Calculated properties

crystal & space group & case & functional & remark & average outward relaxation of the first-neighbor shell around the defect [Å] & maximum host-atom displacement [Å] \\
\hline
Mo4MnB2Si & Fmmm & neutral Mn vacancy, 32-atom cell & GGA-PBEsol & not the ground state & -0.002 & 0.024 \\
Mg2Cd3Zn3O8 & Pm & neutral O vacancy (site 2 of 8), 32-atom cell & HSE & - & -0.082 & 0.380 \\
Pb2SSe & P4/nmm & neutral Se-on-Pb antisite (next to 5 S and 1 Se), 32-atom cell & r²SCAN & - & 0.102 & 0.265 \\
Ge3Si2 & I41/amd, no. 141 & point defect V(Ge)× (next to 2 Ge and 2 Si), 30 atoms/cell & r²SCAN & doubtful: a label or description may not fit the structure that was computed & -0.592 & 2.161 \\
In2Al3Sb5 & I-4m2 & neutral Al-on-Sb antisite (site 1 of 3), 30-atom cell & r²SCAN & - & -0.077 & 0.096 \\
Cd8S3Se5 & P3m1 & neutral Cd vacancy (site 1 of 8), 48-atom cell & r²SCAN & - & -0.032 & 0.273 \\
Ba2AgB2O6 & C2/m, no. 12 & point defect V(Ag)×, 66 atoms/cell & r²SCAN & - & 0.320 & 0.335 \\
Zr2AuZn & P4/mmm, no. 123 & point defect V(Zn)×, 32 atoms/cell & r²SCAN & - & -0.017 & 0.123 \\
ZrNbNO3 & P21, no. 4 & point defect V(O)× (next to 2 Nb and 1 Zr), 24 atoms/cell & HSE & - & 0.021 & 0.110 \\
TiAu4Zn3 & P4/mmm, no. 123 & point defect V(Au)×, 32 atoms/cell & r²SCAN & - & -0.088 & 0.215 \\
CaCoNiGe2 & I-4m2, no. 119 & point defect V(Ge)×, 25 atoms/cell & r²SCAN & - & -0.132 & 0.364 \\
Ca2HfTaN4 & P2/m & neutral Hf vacancy, 32-atom cell & r²SCAN & - & 0.162 & 0.207 \\
Ag3Al5 & P2/m & neutral Al vacancy (next to 4 Ag and 8 Al), 32-atom cell & r²SCAN & - & -0.041 & 0.052 \\
VCo2Ga3 & P4/mmm, no. 123 & neutral vanadium-on-cobalt antisite defect, 24 atoms/cell & r²SCAN & doubtful & 0.061 & 0.070 \\
MnFeSi & P3m1, no. 156 & point defect Si(Mn)× (14-fold site), 36 atoms/cell & r²SCAN & not the ground state; doubtful & -0.006 & 0.060 \\
ScAu2Al & Fm-3m, no. 225 & point defect Al(Sc)×, 32 atoms/cell & r²SCAN & - & -0.182 & 0.182 \\
Na4BaAs2 & R-3m, no. 166 & point defect Ba(Na)× (11-fold site), 28 atoms/cell & r²SCAN & - & 0.273 & 0.957 \\
Ir2PtCuAl8 & P422, no. 89 & point defect V(Ir)× (next to 8 Al and 2 Cu), 24 atoms/cell & r²SCAN & - & -0.036 & 0.072 \\
Pt2BiSe3 & R-3m & neutral Bi vacancy, 48-atom cell & r²SCAN+D3(BJ) & - & -0.018 & 0.083 \\
Hg3Zn5S4Se4 & Pm, no. 6 & point defect Hg(Zn)× (site 2 of 5), 32 atoms/cell & r²SCAN & - & 0.184 & 0.209 \\
CoNi2Cu5 & Pm, no. 6 & point defect Ni(Cu)× (next to 11 Cu and 1 Ni), 32 atoms/cell & r²SCAN & - & -0.011 & 0.016 \\
Y3Rh9Sn3Si2 & P-62m, no. 189 & point defect Sn(Si)×, 34 atoms/cell & r²SCAN & - & 0.189 & 0.198 \\
Mg2CdHgTe4 & I-4, no. 82 & point defect V(Mg)× (site 2 of 2), 32 atoms/cell & r²SCAN & - & -0.179 & 0.183 \\
TaNiSi & P-62m, no. 189 & point defect V(Ta)×, 27 atoms/cell & r²SCAN & - & -0.038 & 0.329 \\
UPdSn & P63/mmc, no. 194 & point defect V(U)×, 36 atoms/cell & GGA-PBEsol & - & -0.019 & 0.164 \\
CoNi2Cu3Al6 & Cmmm & neutral Al-on-Cu antisite (next to 8 Al, 3 Cu and 3 Ni), 24-atom cell & r²SCAN & - & 0.033 & 0.111 \\
SnGe6STe6 & Cm & neutral Ge vacancy (site 3 of 6), 42-atom cell & r²SCAN & - & 0.028 & 0.212 \\
Mg2Cd2S3Se & Cmmm, no. 65 & point defect V(S)× (next to 2 Cd and 4 Mg), 32 atoms/cell & r²SCAN & - & -0.176 & 0.954 \\
MgCd2Te3 & P3m1, no. 156 & point defect V(Cd)× (site 4 of 4), 36 atoms/cell & r²SCAN & - & -0.192 & 0.209 \\
BaSrTl2I6 & R3, no. 146 & point defect Ba(Tl)× (site 2 of 2), 30 atoms/cell & HSE & - & -0.112 & 1.043 \\
RuRh3Al4 & Pmmm, no. 47 & point defect V(Al)× (next to 6 Al, 6 Rh and 2 Ru), 32 atoms/cell & r²SCAN & - & -0.015 & 0.055 \\
AgCu2Cl4 & P-42m, no. 111 & point defect V(Cu)×, 28 atoms/cell & r²SCAN & - & 0.326 & 0.377 \\